hybrid DFT (HSE06) gives a S-on-Sb substitution in cubic gallium(III) antimonide (ground-state structure at each charge state q) (remark: not checked against measurements) a charge-state +1 relaxation volume, Fermi level pinned to the valence band edge of -12.2 Å^3, an Ω_rel for q = +1 with EF at the conduction-band minimum of 12.3 Å^3, a gradient of formation energy against tensile biaxial strain, (001) plane, charge +1, p-type limit (EF at VBM) of 47 meV/% and a slope of defect formation energy vs. tensile strain, uniaxial stress along [110], charge +1, Fermi level at the valence band edge of 23 meV/%. harmonic transition-state theory on r2SCAN+rVV10//rev-vdW-DF2 predicts that SiH2I2* dissociation into SiHI2* and H* on Si-terminated TaSi2(10-12) with 6.5 preadsorbed I atoms per nm² (slab cell with a surface area of 1.53 nm²) (remark: the same calculation in rev-vdW-DF2 missed its lab check on clean surfaces' barriers; the surface itself rearranges; an adsorbed state may be short-lived; it may split as it lands; the barrier may be far too high, as the path may not begin at the reactant's lowest pose; the search may have missed a lower arrangement of the layer; a lower path, on which other bonds change too, may exist) has a log10 k_fwd (s⁻¹) at 200 °C of -13.4, a log10 k_fwd (s⁻¹) at 300 °C of -8.9 and a log10 k_fwd (s⁻¹) at 400 °C of -5.7. PW6B95-D3(BJ)//ωB97X-D3(BJ) gives the gas-phase protolysis TaF3I2 + HI → TaF2I3 + HF (remark: the same calculation in ωB97M-V missed its lab check on transition metals' reaction enthalpies) a heat of reaction ΔH at 298 K of 32.5 kJ/mol. harmonic transition-state theory on optB88-vdW//rev-vdW-DF2 predicts that the surface reaction in which Ir(cod)(Cp)* and O* give Ir(cyclo[CCH2CH2CHCHCH2CH2CH])(Cp)* and OH* on an Ir(211) slab (cod: 1,5-cyclooctadiene) (remark: the same calculation in rev-vdW-DF2 missed its lab check on barriers; an adsorbate's ring lies on the surface, and has nearly left its metal; the barrier may be far too high, as the path may not begin at the reactant's lowest pose) has a lg(kf/s⁻¹) at 200 °C, site-normalised, unit coverages of -11.5, a lg(kf/s⁻¹) at 300 °C, site-normalised, unit coverages of -7.2 and a lg(kf/s⁻¹) at 400 °C, site-normalised, unit coverages of -4.2. HSE06-D3(BJ)//r2SCAN+rVV10 with a ωB97M-V cluster correction predicts that the etch step (*Ge)2(*GeBr)GeBr + Br(g) → Ge-Br-Ge, with the radical bridging the two atoms whose bond has parted (Br• breaking the Ge-Ge dimer bond) on Ge(100)-(2×1), with one Br on each dimer atom (1.28 nm² cell) (remark: r2SCAN+rVV10 missed its lab check on barriers; a barrierless path may exist; semilocal DFT tends to lower or remove radicals' barriers; the saddle may be that of another motion; without the halogen atom's spin-orbit coupling) has an energy of the TS referenced to the separated reactants of -0.03 eV. r2SCAN molecular dynamics predicts that the oxygen recoil atom in HfO2 (hafnium dioxide) (monoclinic baddeleyite, a < b < c, β = 99°, PKA coordinated by 3 Hf, 192-atom supercell at 0 K, recoil direction about 3° from [100] and 34° from the direction to a bonded neighbor, impact parameter 1.1 Å to the O atom 2.8 Å ahead, single trajectory at a PKA energy of 27.1 eV) has a recoil atom displacement after 2.49 fs of 0.44 Å, a recoil atom displacement after 3.74 fs of 0.66 Å, a recoil atom displacement after 5.69 fs of 0.95 Å, a recoil atom displacement after 8.66 fs of 1.31 Å, a recoil atom displacement after 12.74 fs of 1.75 Å and a recoil atom displacement after 18.56 fs of 2.38 Å. r2SCAN+rVV10 gives wurtzite AlN co-doped with Zn (8.33% of cation sites) and Hf (8.33% of cation sites) (biaxially strained (-2%) (0001) film, single Al40Zn4Hf4N48 SQS, coherent polarization reversal through the layered hexagonal phase) a saddle-point volume per cation site of 19.37 Å^3, a lattice parameter ratio c/a of the transition-state structure of 1.504 and a calculated energy band gap (at the transition state) of 2.6 eV. HSE06 at r2SCAN's lattice predicts that a pair made of a Si antisite on the C site and a P-on-C substitution in 4H-carborundum (4H polytype, charge +1, Cs symmetry, local vibrational mode: the 2nd highest of 3, in a phonon gap) (remark: its lab check passed, but had no case like this) has a vibrational frequency in the harmonic approximation of 678 cm-1. HSE06 on r2SCAN geometries gives an O atom (bonded to 3 In and 1 Ga; to 3 In without the defect; 3.04 Å from the defect) at an O vacancy with one H 4.3 Å away (charge +1; as H on metal; the missing O was bonded to 3 Ga and 1 Zn; the metals nearest to the vacant site are Ga at 2.1 Å, Zn at 2.2 Å, Ga at 2.4 Å, Ga at 2.5 Å and Ga at 3.1 Å) in low-density a-InGaZnO4 (ρ = 5.53 g/cm³) (remark: such values missed their lab check; a learned potential made the glass; the structure isn't a minimum in HSE06) a nuclear quadrupole coupling constant C_Q of ¹⁷O of 2.32 MHz. ωB97M-V//r2SCAN+rVV10 predicts that SiH3(NiPr2) adsorbed on monolayer WS2 (freestanding) (undissociated, 0.72 molecules/nm²) (remark: not checked against measurements) has an adsorption energy, defined as E(adsorbate/surface) − E(surface) − E(free adsorbate) of -0.66 eV. rev-vdW-DF2 gives HCN adsorbed on the (100) facet of NiAl with Al as the terminating layer a ΔE_ZPE upon adsorption of 0.06 eV, a net QTAIM charge on the adsorbate of -2.64 e, a ΔΦ (after minus before adsorption) at one adsorbate per 1.0 nm² of 0.05 eV and a maximum harmonic vibrational wavenumber of the adsorbate of 2963 cm-1. DFT (r2SCAN) predicts that a Zn atom (bonded to 4 O; 2.57 Å from the defect) at interstitial H (charge -1; as a hydroxyl; nearest metals Zn at 2.6 Å, Zn at 2.6 Å, Zn at 2.6 Å, Ga at 2.6 Å and Zn at 2.8 Å) in amorphous In-Ga-Zn oxide (In:Ga:Zn = 1:3:6) (remark: such values missed their lab check; a learned potential made the glass; it may ionize in a larger cell; metals trap two of the electrons, and in HSE06 such forms are almost never as stable as charge +1; includes a lasting rearrangement of the glass) has a ⁶⁷Zn NMR quadrupolar coupling parameter C_Q of 42.7 MHz and an EFG asymmetry parameter η of 0.85. PBEsol ΔSCF on r2SCAN+rVV10 geometries predicts that a surface O atom (bonded to H and 2 Zn; accepting an H bond from O; 0.1 Å above the adsorbate-free surface's top heavy atom; one of 2 alike) beside intact adsorbed Hf(NMe2)4 on hydroxylated (0001) slab of wurtzite ZnO (bridging OH: 5.6 nm⁻²) (adsorbed at an areal density of 0.92/nm²) (remark: its lab check passed, but had no case like this; the slab has an unscreened polarization field; the slab's own field lowers the top's lines by roughly 0.2 eV against the substrate's; a bond of the surface opens) has an O 1s binding energy (referenced to the vacuum level of the adsorbate-free surface, calibrated to one measured line) of 534.24 eV and an O 1s BE shift from the substrate signal of 0.71 eV. PBEsol on HSE06 geometries gives a pair made of a Zr-on-Al substitution and a Ti-on-Al substitution in wurtzite aluminium nitride (charge 0, spin 1, about Cs symmetry, nucleus: Zr with 5 N at 2.03 to 2.70 Å, part of the defect, 2.81 Å from the atom with the most spin) (remark: hardly checked against measurements for such a metal; the ground state is unsure; much of the isotropic part may be the PAW potential's error; the isotropic part is numerically unsure by about 3 MHz; the orbital term is left out, and may be large; the isotropic part lacks core polarization) a ⁹¹Zr isotropic hyperfine coupling constant of 13.1 MHz. LAK on r2SCAN geometries predicts that In2O3 (Ia-3) doped with hafnium to 4.8×10²⁰ cm⁻³ (1.56% of the indium sites) (neutral dopant in a periodic supercell, site coordinated by 6 O, undoped r2SCAN lattice parameters, site symmetry 2, without SOC) (remark: not checked against measurements; another form is close in energy, and other methods may prefer it) has a penetration of the Fermi level into the conduction band of the impurity-free host with as many electrons in a uniform positive background of 0.814 eV. r2SCAN+rVV10 predicts that a C atom (in C6H18N3Si; bonded to 3 H and N; one of 6 alike) of the adsorbed product of the step N-H* + SiH(NMe2)3 → N-Si(NMe2)3* + H2 on β-Si3N4(0001) with 6.0 NH2 and 6.0 NH per nm² (coverage 0.67 per nm²) (remark: the product may have lower forms) has a length of the shortest carbon–hydrogen bond of 1.09 Å, a maximum C–H bond length of 1.10 Å, a bond distance R(C–N) of 1.45 Å and a z coordinate relative to the highest non-hydrogen atom of the slab without adsorbate of 3.7 Å.